SiHI2 adsorbed on Si-terminated MnP-type RhSi(011) (axes b < a < c) precovered with 8.2 I per nm², 1.58 nm² cell | rev-vdW-DF2 (remark: the layer rearranges into a higher form than its reference, and a lower one may exist) | shortest bond from adsorbate I to surface Si: 2.75 Å | shortest bond from adsorbate Si to surface Rh: 2.40 Å | longest I-Si bond length within the adsorbate: 2.67 Å | Si-H bond length within the adsorbate: 1.50 Å